r2SCAN+rVV10//rev-vdW-DF2 gives scission of surface-bound CHCCCHCHC into surface-bound CCHCHC and CHC on Rh(211) predosed with O to 5.6 atoms/nm² (slab cell with a surface area of 1.07 nm²) (remark: the same calculation in rev-vdW-DF2 missed its lab check on clean surfaces' barriers; the layer rearranges into a higher form than its reference, and a lower one may exist; the search may have missed a lower arrangement of the layer; the slab's lower magnetic state isn't used) a reaction barrier measured from the adsorbed reactant of 1.11 eV, an E_TS − E(separately adsorbed products) of 1.66 eV and a transition-state destabilization relative to the clean surface, both energies referenced to the gas (positive = less stable) of 1.35 eV.
HISS gives substitutional carbon (C_O) with additional hydrogen near the a-HfO2/a-InGaZnO4 heterointerface (at a depth of 1.0 Å in amorphous InGaZnO4 from interface 2) (remark: one site in one model; one charge is only metastable; the glass itself may hold the carrier; includes a wider rearrangement of the stack; the same calculation in HSE06 missed its lab check) a trap energy E_T − E_V for the +3/+2 transition, with respect to the a-InGaZnO4 valence band of 4.32 eV.
DFT (PBEsol) gives interstitial S at the 1/2⟨111⟩ edge dislocation in cubic Ta (elemental tantalum) (No. 229) (Burgers vector b = 1/2⟨111⟩, ξ = ⟨112⟩, glide on (110), linear defect density of 1 per 8.0 Å) a S nearest-neighbour distance at the dislocation core of 2.32 Å, a Loewdin partial charge of the sulfur atom at the dislocation core of 0.13 e, a distance of the lowest-energy site from the dislocation core centre of 1.5 Å and an excess Voronoi volume of its most stable site in the clean dislocation core of 4.9 %.
RPBE//rev-vdW-DF2 predicts that the reaction HfCp2NCl* → HfCp2N* + Cl* on Hf/N-terminated HfN(100) (remark: this method puts whole depositions too far uphill; an adsorbate's ring lies on the surface, and has nearly left its metal) has a ΔE_r (each adsorbed species calculated separately) of 0.48 eV.
LAK on r2SCAN geometries gives a Ga atom (bonded to 5 O; to 4 O without the defect; 3.77 Å from the defect) at interstitial H (charge -1; as H on metal; nearest metals Ga at 1.6 Å, Ga at 1.8 Å, Zn at 2.8 Å, Ga at 3.1 Å and In at 3.2 Å) in amorphous InGaZnO_x (In/Ga/Zn molar ratio 1/4/1) (remark: such values missed their lab check; a learned potential made the glass; usually not the lowest form at this charge) a ⁷¹Ga NMR quadrupolar coupling parameter C_Q of -11.5 MHz.
r2SCAN+rVV10 predicts that layered hexagonal GaN alloyed with Mg and Zr (8.33% and 8.33% of the cation sublattice, respectively), flat layers imposed (lattice-matched in plane to wurtzite (0001), biaxially strained by +2%, one SQS supercell (Ga40Mg4Zr4N48)) has a Ga effective coordination number of 3.3, an average length of bonds to Ga of 1.904 Å, a Mg effective coordination number of 3.9, an average length of bonds to Mg of 2.043 Å, a Zr effective coordination number of 4.1 and an average length of bonds to Zr of 2.062 Å.
DFT (r2SCAN) gives the vacancy–S complex (V_N–S_N) in wurtzite gallium mononitride (No. 186) (charge +1, C1 symmetry, local vibrational mode: the 3rd highest of 3, in a phonon gap) (remark: its lab check passed, but had no case like this) a harmonic frequency ω of 364 cm⁻¹ and a harmonic frequency with ³⁴S substituted for the defect's ³²S of 356 cm⁻¹.
harmonic transition-state theory on rev-vdW-DF2 gives the reaction Si3H8* + F* → SiH3SiH2SiH2* + HF* on Si-terminated PtSi(011) (axes b < a < c) precovered with 5.1 F per nm² (slab cell with a surface area of 1.58 nm²) (remark: this method missed its lab check on clean surfaces' barriers) a common logarithm of the rate constant of the back reaction in s⁻¹ per site, at 300 °C and unit coverages of 0.1.
PBEsol ΔSCF on r2SCAN+rVV10 geometries predicts that a C atom (in C9H24N3Zr; bonded to 3 H and C; one of 3 alike) of the adsorbed product of the step O-H* + Zr(NEtMe)4 → O-Zr(NEtMe)3* + HNEtMe on amorphous Ta2O5 surface with OH at an areal density of 4.7 nm⁻² (at a coverage of 0.79/nm²) (remark: its lab check passed, but had no case like this; one small patch, and a learned potential made the glass; the surface is metastable, as it has a lower form; the product may have lower forms) has an E_B(C 1s) (adsorbate-free surface E_vac = 0, calibrated to one experimental line) of 289.36 eV.
RPBE on rescaled r2SCAN geometries predicts that a free-standing 0.58 nm diameter [10-10] nanowire of hexagonal NbSi2 (niobium disilicide) (No. 180) (15 atoms per unit cell, composition Nb5Si10, T = 300 K, transport along the wire axis) (remark: not checked against measurements; partly reconstructed from the ideal cut) has a ballistic electrical conductance for a chemical potential shift of -0.2 eV of 0.103 G₀, a ballistic electrical conductance for a chemical potential shift of -0.1 eV of 0.839 G₀, a ballistic electrical conductance for a chemical potential shift of +0.1 eV of 0.752 G₀ and a ballistic electrical conductance for a chemical potential shift of +0.2 eV of 1.00 G₀.
DFT (PBEsol) predicts that the band of the Si-O stretch of OH bonded to Si (mixed with the motion of the slab's own bonds; the lower in wavenumber of 2 such; 2 modes per cell) at the reacting site before the step O-H* + O-HfBr3* → (O)2HfBr2* + HBr (earlier: HfBr4 binds at O-H and loses Br as HBr) on a-SiO2 with 4.1 surface OH sites per nm² (1.5 nm² per periodic cell) (remark: not checked against measurements; one small patch, and a learned potential made the glass; rough, from few k-points) has an integrated IR absorption intensity per cell, summed over both in-plane polarisations of 190 km/mol.
PBEsol on r2SCAN geometries predicts that the neutral Mo vacancy in cubic Mo3Si (trimolybdenum silicide) (No. 223) (remark: not checked against measurements) has a formation energy relative to bulk Mo of 2.33 eV.